Calculated properties

HfO2 (amorphous, 6.7 surface OH per nm²), surface Hf atom (bonded to 6 O, and to F of the adsorbate; 3.1 Å below the adsorbate-free surface's top heavy atom) beside intact adsorbed XeF2, surface concentration Γ = 0.84 nm⁻² by r2SCAN ΔSCF on r2SCAN+rVV10 geometries (remark: its lab check passed, but had no case like this; one small patch, and a learned potential made the glass; at best metastable, as a reacted form is lower; less sure for a transition metal in a compound) => Hf 4f7/2 binding energy shift relative to the substrate peak 0.42 eV, initial-state Hf 4f7/2 chemical shift referenced to the substrate signal 0.27 eV, final-state component of the Hf 4f7/2 CLS (referenced to the substrate line) 0.15 eV
bare Ge(100), with buckled dimers (p(2×2)), Hf atom (bonded to 4 Cl, and to Ge of the surface) of intact adsorbed HfCl4, coverage 0.78 per nm² by r2SCAN ΔSCF on r2SCAN+rVV10 geometries (remark: not checked against measurements; less sure, as electrons probably drifted into a level that the hole pulls down; less sure for a transition metal in a compound) => EB(Hf 4f7/2) − EB(Hf 4f7/2 of Hf bonded to 4 Cl in gas-phase HfCl4) -2.81 eV, Hf 4f7/2 BE shift due to final-state effects, referenced to Hf with 4 bonded Cl neighbors in HfCl4 vapor -2.35 eV
silanol-terminated SiO2 (α-cristobalite, (101) face) with 4.9 single ≡Si–OH sites per nm², Hf atom (in C6H17HfN2O; bonded to O and 2 N, and to 2 O of the surface) of the adsorbed product of the step O-Hf(NEtMe)3* + H2O → O-Hf(NEtMe)2(OH)* + HNEtMe (earlier: Hf(NEtMe)4 binds at O-H and loses NEtMe as HNEtMe), surface concentration Γ = 0.61 nm⁻² by r2SCAN ΔSCF on r2SCAN+rVV10 geometries (remark: not checked against measurements; the product may have lower forms; less sure for a transition metal in a compound) => Hf 4f7/2 BE shift (ref. Hf bound to 4 N in gaseous TEMAH) 1.01 eV, initial-state part of the Hf 4f7/2 shift (relative to Hf bonded to 4 N in gaseous Hf(NEtMe)4) 1.24 eV, final-state (screening) part of the Hf 4f7/2 shift (relative to Hf bonded to 4 N in gaseous Hf(NEtMe)4) -0.23 eV
InGaZnO4 (amorphous, 6.9 surface OH per nm²), Hf atom (bonded to 4 N, and to O of the surface) of intact adsorbed Hf(NMe2)4, surface concentration Γ = 0.86 nm⁻² by PBEsol ΔSCF on r2SCAN+rVV10 geometries (remark: not checked against measurements; one small patch, and a learned potential made the glass; the surface is metastable, as it has a lower form; less sure for a transition metal in a compound) => ΔEb(Hf 4f7/2) with respect to Hf with 4 N nearest neighbors in gaseous Hf[N(CH3)2]4 -0.05 eV
bare monoclinic ZrO2(-111), Hf atom (in Cl3Hf; bonded to 3 Cl, and to 2 O of the surface) of the adsorbed product of the step HfCl4 → HfCl3* + Cl*, coverage 0.75 per nm² by HSE06 ΔSCF on r2SCAN+rVV10 geometries (remark: not checked against measurements; the product may have lower forms; less sure for a transition metal in a compound) => EB(Hf 4f7/2) − EB(Hf 4f7/2 of Hf bonded to 4 Cl in gas-phase HfCl4) -2.11 eV
β-Si3N4(0001) slab terminated by 6.0 NH2 and 6.0 NH per square nanometer of surface, Hf atom (in ClH4HfN2; bonded to 2 N and Cl, and to 4 N of the surface) of the adsorbed product of the step N-HfCl2(NH2)* + NH3 → N-HfCl(NH2)2* + HCl (earlier: HfCl4 binds at N-H and loses Cl as HCl, then NH3 replaces the grafted group's Cl with NH2, releasing HCl), surface concentration Γ = 0.67 nm⁻² by PBEsol ΔSCF on r2SCAN+rVV10 geometries (remark: not checked against measurements; the product may have lower forms; less sure for a transition metal in a compound) => EB(Hf 4f7/2) − EB(Hf 4f7/2 of Hf bonded to 4 Cl in gas-phase HfCl4) -4.77 eV
GaAs(110) with coadsorbed OH and H, one on each first-layer Ga and As atom, respectively, Hf atom (in Cl3Hf; bonded to 3 Cl, and to 2 O of the surface) of the adsorbed product of the step O-H* + HfCl4 → O-HfCl3* + HCl, surface concentration Γ = 0.74 nm⁻² by HSE06 ΔSCF on r2SCAN+rVV10 geometries (remark: not checked against measurements; the surface is metastable, as it has a lower form; the product may have lower forms; less sure for a transition metal in a compound) => EB(Hf 4f7/2) − EB(Hf 4f7/2 of Hf bonded to 4 Cl in gas-phase HfCl4) -2.90 eV
pristine rutile TiO2(110), Hf atom (in C6H18HfN3; bonded to 3 N, and to 3 O of the surface) of the adsorbed product of the step Hf(NMe2)4 → Hf(NMe2)3* + NMe2*, surface concentration Γ = 0.87 nm⁻² by r2SCAN ΔSCF on r2SCAN+rVV10 geometries (remark: not checked against measurements; the product may have lower forms; less sure for a transition metal in a compound) => ΔEb(Hf 4f7/2) with respect to Hf with 4 N nearest neighbors in gaseous Hf[N(CH3)2]4 1.47 eV, initial-state part of the Hf 4f7/2 shift (relative to Hf bonded to 4 N in gaseous Hf(NMe2)4) 2.62 eV, final-state (screening) part of the Hf 4f7/2 shift (relative to Hf bonded to 4 N in gaseous Hf(NMe2)4) -1.15 eV
Mo(110)-(2×1) with 0.5 ML of O in threefold hollow sites, Hf atom (bonded to 4 Br, and to 2 O of the surface) of intact adsorbed HfBr4, surface concentration Γ = 0.89 nm⁻² by PBEsol ΔSCF on r2SCAN+rVV10 geometries (remark: not checked against measurements; partly dissociated, with a bond stretched by over 18%; less sure for a transition metal in a compound) => Hf 4f7/2 BE shift from Hf with 4 bonded Br neighbors in HfBr4 vapor (WF of the adsorbate-free surface added) -2.29 eV
clean (100) surface of TiN, Hf atom (bonded to 4 Br, and to N of the surface) of intact adsorbed HfBr4, surface concentration Γ = 0.86 nm⁻² by PBEsol ΔSCF on r2SCAN+rVV10 geometries (remark: not checked against measurements; less sure for a transition metal in a compound) => Hf 4f7/2 BE shift from Hf with 4 bonded Br neighbors in HfBr4 vapor (WF of the adsorbate-free surface added) -4.91 eV
hydroxylated bixbyite In2O3(111), with 3.4 bridging OH per nm², Hf atom (in Cl3Hf; bonded to 3 Cl, and to 2 O of the surface) of the adsorbed product of the step O-H* + HfCl4 → O-HfCl3* + HCl, coverage 0.56 per nm² by HSE06 ΔSCF on r2SCAN+rVV10 geometries (remark: not checked against measurements; the product may have lower forms; less sure for a transition metal in a compound) => EB(Hf 4f7/2) − EB(Hf 4f7/2 of Hf bonded to 4 Cl in gas-phase HfCl4) -3.04 eV
pristine ruthenium (0001) substrate, Hf atom (in C6H18HfN3; bonded to 3 N, and to 3 Ru of the surface) of the adsorbed product of the step Hf(NMe2)4 → Hf(NMe2)3* + NMe2*, surface concentration Γ = 0.99 nm⁻² by RPBE ΔSCF on r2SCAN+rVV10 geometries (remark: not checked against measurements; the product may have lower forms; less sure for a transition metal in a compound) => core-level Hf 4f7/2 binding-energy shift (relative to Hf bonded to 4 N in gaseous Hf(NMe2)4, after adding the adsorbate-free surface's work function) -0.34 eV
zinc-blende ZnS(110), with one H2S for each top Zn, a third of them split into SH and H, Hf atom (in Cl3Hf; bonded to 3 Cl, and to 3 S of the surface) of the adsorbed product of the step S-H* + HfCl4 → S-HfCl3* + HCl, surface concentration Γ = 0.82 nm⁻² by r2SCAN ΔSCF on r2SCAN+rVV10 geometries (remark: not checked against measurements; the surface is metastable, as it has a lower form; the product may have lower forms; less sure, as electrons probably drifted into a level that the hole pulls down; less sure for a transition metal in a compound) => EB(Hf 4f7/2) − EB(Hf 4f7/2 of Hf bonded to 4 Cl in gas-phase HfCl4) -2.36 eV, Hf 4f7/2 BE shift due to final-state effects, referenced to Hf with 4 bonded Cl neighbors in HfCl4 vapor -1.68 eV